Computed values

Q: What does r2SCAN+rVV10 give for a top Hf atom (originally bonded to 5 F and 1 O) carrying 3 I (the surface has 3 F fewer) on amorphous HfO2 surface with an F coverage of 6.7 nm⁻² (1.19 nm² cell) (remark: a state may be metastable; one patch of a glass that a learned potential made; the surface is metastable, as it has a lower form)?
A: The Hf Bader charge is 2.50 e, the total Bader charge on the ligands is -1.80 e, the Hf atom outward displacement is 0.21 angstrom, the shortest bond length between the Hf atom and the surface is 1.88 angstrom and the number of surface bonds retained by the Hf atom is 3.

Task: estimate the r2SCAN+rVV10 result for a top Hf atom (originally bonded to 6 O) carrying 3 CF3COO (the surface has 3 H on its O atoms) on HfO2(-111) (monoclinic phase, bare surface) (1.31 nm² cell) (remark: a state may be metastable).
Answer: Hf Bader charge 2.76 e, total Bader charge on the ligands -2.35 e, Hf atom outward displacement 0.03 angstrom, shortest bond length between the Hf atom and the surface 2.06 angstrom and number of surface bonds retained by the Hf atom 5

Task: estimate the r2SCAN+rVV10 result for the added Hf atom (originally bonded to 6 F) carrying 4 acac (the surface has 4 F fewer) on HfF4(100) with one added HfF4 unit (1.52 nm² cell) (remark: a state may be metastable; crowded by its periodic images).
Answer: Hf Bader charge 2.81 e, total Bader charge on the ligands -2.51 e, Hf atom outward displacement 1.57 angstrom, shortest bond length between the Hf atom and the surface 2.16 angstrom and number of surface bonds retained by the Hf atom 1

Q: What does r2SCAN+rVV10 give for a top Hf atom (originally bonded to 6 F) carrying 1 CH3CN on HfF4(100) (1.52 nm² cell)?
A: The Hf Bader charge is 2.92 e, the total Bader charge on the ligands is 0.12 e, the Hf atom outward displacement is 0.02 angstrom, the shortest bond length between the Hf atom and the surface is 2.07 angstrom and the number of surface bonds retained by the Hf atom is 5.